{"compound": "gas-phase reaction TaCl4(OiPr) → TaCl4(OH) + propene", "method": "ωB97M-V//PBE0-D3(BJ)", "remark": "not checked against measurements", "298 K reaction enthalpy [kJ mol⁻¹]": 90.1, "Gibbs energy change on reaction at 298 K and 1 bar [kJ mol⁻¹]": 37, "Gibbs energy change on reaction at 500 K and 1 bar [kJ mol⁻¹]": -1, "Gibbs energy change on reaction at 700 K and 1 bar [kJ mol⁻¹]": -40}
{"compound": "homogeneous gas reaction TiCl3 + H → TiCl2 + HCl (abstraction by H)", "method": "ωB97M-V//ωB97X-D3(BJ)", "remark": "this method missed its lab check on transition metals' reaction enthalpies", "ΔH_r(T = 298 K) [kJ mol⁻¹]": -9.9, "Gibbs free energy of the products relative to the reactants at 100 °C and 1 bar [kJ mol⁻¹]": -22.3, "Gibbs free energy of the products relative to the reactants at 200 °C and 1 bar [kJ mol⁻¹]": -25.2, "Gibbs free energy of the products relative to the reactants at 300 °C and 1 bar [kJ mol⁻¹]": -27.8, "Gibbs free energy of the products relative to the reactants at 400 °C and 1 bar [kJ mol⁻¹]": -30.2}